Calculated properties

[HSE] alpha-quartz silicon(IV) oxide [No. 154], S atom occupying an O lattice site complexed with an O vacancy defect, charge +1, spin 1/2, about C1 symmetry, nucleus: O with 2 Si at 1.61 to 1.63 Å, 1.63 Å from the atom with the most spin (remark: this charge is never the stable one): integrated p spin density inside the atomic PAW sphere = 0.052 electrons